Crystal, Space group, Case, Theory, Remark, Result
a-InGaZnO₄ (cooling rate 3 K/ps), -, "O atom (neighbours Ga at 1.88 Å (which has 4 O), Ga at 2.00 Å (3 O), Zn at 2.08 Å (4 O), Zn at 2.30 Å (4 O); 2.47 Å from the defect) at an O vacancy (charge 0; the missing O was bonded to 2 Ga and 2 Zn; nearest metals Ga at 1.5 Å, Zn at 1.8 Å, Zn at 1.9 Å, Ga at 2.4 Å and Zn at 3.5 Å)", r2SCAN, not checked against measurements; a learned potential made the glass; with the core hole its sign may differ, initial-state O 1s binding-energy shift (relative to its element's mean in the defect-free film) 0.57 eV; initial-state O 1s binding-energy shift (relative to the same atom without the defect) 0.47 eV
alpha-quartz SiO2, P3221, "Mg on Si's site next to a vacancy of O, charge -1, spin 1/2, about C1 symmetry, nucleus: O with 2 Si at 1.61 Å, 1.61 Å from the atom with the most spin", r2SCAN on HSE06 geometries, in a test radical the isotropic part was over 25% off the all-electron value, isotropic ¹⁷O hyperfine coupling a -82.5 MHz; axial ¹⁷O hyperfine coupling b (A∥ = a + 2b) -8.27 MHz